DFT results

Task: estimate the rev-vdW-DF2 result for the band of the twist of BH2 bonded to two Ge (one mode per cell) at the reacting site after the step BH3(g) + H* → BH2* + H2(g) (at a surface Ge atom next to Ge) on H/Si(001)-(2×1) (2.4 nm² cell) (remark: not checked against measurements; the product may have lower forms).
Answer: infrared intensity (per cell, field normal to the surface) 0.0 km/mol